Calculated properties

Crystal, Symmetry, Method, Result
MgIn2B2O6, P-1, r2SCAN, minimum boron–oxygen bond distance d_min 1.36 Å; minimum magnesium–oxygen bond distance d_min 2.09 Å; minimum indium–oxygen bond distance d_min 2.20 Å
In3Sc5Ca, P6_3/mcm, r2SCAN, formation enthalpy -0.44 eV/atom
HfU2Li3S6, C2/m, r2SCAN, density of states at the Fermi level with spin-orbit coupling 0.25 per eV per atom
PuLa3Cs3Te8, R-3m, r²SCAN+rVV10, principal component of the electric field gradient at the cesium site -7.96 ×10²¹ V/m²; quadrupole asymmetry parameter for cesium 0.33; Cs quadrupolar coupling constant CQ (absolute value) 0.660 MHz; max. NQR freq. (Cs) 0.140 MHz; principal component of the electric field gradient at the lanthanum site 3.07 ×10²¹ V/m²; quadrupole asymmetry parameter for lanthanum 0.19
AgLaCa2F8, I4/mmm, r2SCAN, splitting of the top two valence bands 0.00 eV
Ni3Sr, R-3m, r2SCAN, average QTAIM atomic volume of Sr 20.1 Å³; average QTAIM atomic volume of Ni 17.3 Å³
In7Sr2Si, P-4m2, r2SCAN, mean Bader charge on strontium atoms 1.43 e; mean Bader charge on indium atoms -0.31 e; mean Bader charge on silicon atoms -0.71 e
SnRb2P2, Ibam, r²SCAN+SOC, valence-band spin splitting Δv 0.00 meV; coefficient α of the SOC-induced valence-band spin splitting 0.00 eV Å; CB spin splitting 0.00 meV; conduction-band spin-splitting coefficient α 0.00 eV Å
Ti5TlSe8, C2/m, r2SCAN, DOS at EF 0.35 per eV per atom
GaAu4Mn, P-1, r2SCAN, average QTAIM atomic volume of Mn 11.1 Å³; average QTAIM atomic volume of Au 19.5 Å³; average QTAIM atomic volume of Ga 12.7 Å³
SnMgSb, P2_1/m, r²SCAN+rVV10, intensity reflection coefficient at 450 nm 57 %; intensity reflection coefficient at 550 nm 52 %; intensity reflection coefficient at 633 nm 47 %; intensity reflection coefficient at 650 nm 47 %
Sc4GeS3, I4/mmm, r2SCAN, average imaginary part of the interband relative permittivity (800–2500 nm) 5.9
GaAu3Th2, Pmm2, r2SCAN, principal component of the electric field gradient at the gallium site 6.21 ×10²¹ V/m²; quadrupole asymmetry parameter for gallium 0.16; Ga quadrupolar coupling constant CQ (absolute value) 25.7 MHz; max. NQR freq. (Ga) 12.9 MHz
PdTi2Si2, C2/m, r2SCAN, average imaginary part of the interband relative permittivity (800–2500 nm) 38
InRh6Mn5, Immm, r2SCAN, plasma energy ħω_p 3.04 eV; rms band velocity at the Fermi level 2.99 ×10⁵ m/s; electrical resistivity times electron MFP 17.6 ×10⁻¹⁶ Ω m²; plasma frequency along the direction where it is lowest 1.94 eV; maximum plasma energy ħω_p 3.60 eV; best-axis ρλ 12.6 ×10⁻¹⁶ Ω m²
Al2InHf9, P4/mmm, r2SCAN, dip position in the reflection spectrum 690 nm; minimum reflectance of the dip 56 %